At the r2SCAN+rVV10 level, the reaction O-InMe2* + H2Se → O-InMe(SeH)* + CH4 (co-reactant's ligand exchange; following O-H* + InMe3 → O-InMe2* + CH4; the grafted In is bonded to one O and one OH of the surface) on α-cristobalite SiO2(101) surface with 4.9 single silanol groups/nm² (periodic cell with a 1.63 nm² cross section) shows a position of the slab's highest filled level on the vacuum scale prior to the reaction step of -6.59 eV, a slab LUMO energy relative to vacuum before the reaction step of -1.40 eV and a change in the slab's outward dipole per supercell on going from the initial surface to the saddle point of -0.05 e Å.